At the r2SCAN+rVV10 level, one H2O molecule in amorphous phase of GeSe2 (at rest in the lowest-energy site of one cell, centered 3.13 Å from the nearest atom of the pristine glass, shortest contact H–Se 2.61 Å) (remark: a learned potential made the glass) shows a rigid-host harmonic ω_max of the guest of 3790 cm-1, a 2nd highest harmonic normal-mode frequency of the gas species with the glass network fixed of 3660 cm-1, a harmonic vibrational frequency of the guest's 3rd highest mode with the glass atoms frozen of 1570 cm-1, a guest harm. vib. freq. (4th highest, glass fixed) of 360 cm-1, a guest harm. vib. freq. (5th highest, glass fixed) of 280 cm-1 and a guest harm. vib. freq. (6th highest, glass fixed) of 210 cm-1.
According to r2SCAN+rVV10, one Ar atom in SiOₓ glass (x = 1.5, simulated as Si44O66) (at rest in the lowest-energy site of one cell, centered 3.26 Å from the nearest atom of the pristine glass, shortest contact Ar–O 3.27 Å) (remark: the glass is a bond-switching model) has a rigid-host harmonic ω_max of the guest of 70 cm-1, a 2nd highest harmonic normal-mode frequency of the gas species with the glass network fixed of 50 cm-1 and a harmonic vibrational frequency of the guest's 3rd highest mode with the glass atoms frozen of 40 cm-1.